First-principles data

r²SCAN gives a (100) slab of triclinic calcium arsenate fluoride apatite (top layer a half layer of Ca, then O) an E_surf of 0.68 J m⁻².

r²SCAN predicts that a (001) slab of Sc2GeS4 in Pnma, orthorhombic (top layer S, then Ge) has an E_surf of 0.41 J m⁻².

r²SCAN predicts that a (0001) slab of shandite-type Pd3Pb2Se2 (top layer a half layer of Pb, then Se) has an E_surf of 0.36 J m⁻².

r²SCAN predicts that a (10-10) slab of YbZnIn in P6_3/mmc, hexagonal (top layer ZnIn, then 2 Yb) has an E_surf of 1.34 J m⁻².

r²SCAN predicts that the (010) surface of NaUP3O11 in P21/c (ending in Na (out of NaO) over O (out of NaO), 2 O, O, O, P, PO, O, U, PO, 2 O, O, O, 2 O, PO, U, O, PO, P, O, O, 2 O, NaO, NaO and 2 O) has an E_surf of 0.42 J m⁻².

r²SCAN predicts that a (103) slab of Mg4In2N in I4_1/amd, tetragonal (top layer Mg2In, then Mg2InN) has an E_surf of 0.99 J m⁻².

r²SCAN+rVV10 gives a (111) slab of rocksalt lanthanum antimonide (top layer a half layer of Sb, then La) an E_surf of 1.45 J m⁻².

r²SCAN gives the (10-10) surface of GdNiZn in P-62m (ending in Gd over Ni) an E_surf of 1.50 J m⁻².

r²SCAN gives a (001) slab of Na2SrMg(PO4)2 in C2/c, monoclinic (top layer a half layer of Sr, then O) an E_surf of 0.89 J m⁻².

r²SCAN+rVV10 predicts that a (001) slab of Ca3Cu2O4Br2 in I4/mmm, tetragonal (top layer Br, then Ca) has an E_surf of 0.15 J m⁻².

r²SCAN gives a (100) slab of CaRh2Sn2 in P4/nmm, tetragonal (top layer CaRh2Sn2, then CaRh2Sn2) an E_surf of 1.07 J m⁻².

r²SCAN predicts that a (100) slab of tetragonal germanium dioxide (top layer O, then Ge) has an E_surf of 1.19 J m⁻².

r²SCAN gives a (010) slab of C49 zirconium disilicide (top layer Si, then Zr) an E_surf of 1.84 J m⁻².

r²SCAN gives a (100) slab of NdOs4B4 in P4_2/n, tetragonal (top layer a half layer of Nd, then Os) an E_surf of 2.47 J m⁻².

r²SCAN gives a (10-10) slab of CoNb3S6 in P6_322, hexagonal (top layer a half layer of Nb2S4, then CoNb2S4) an E_surf of 1.45 J m⁻².

r²SCAN+rVV10 gives a (10-11) slab of YbMg2Bi2 in P-3m1, trigonal (top layer Mg, then Bi) an E_surf of 0.55 J m⁻².